DFT results

With LDA, we obtain for trigonal K₆O₂S in P-31m, No. 162 a lowest zone-centre optic mode frequency (negative when imaginary) of 22.46 cm-1. With PET-OMat-S (machine-learned potential), we obtain for trigonal MoN₂Ti in P312, No. 149 a lowest zone-centre optic mode frequency (negative when imaginary) of 131.0 cm-1.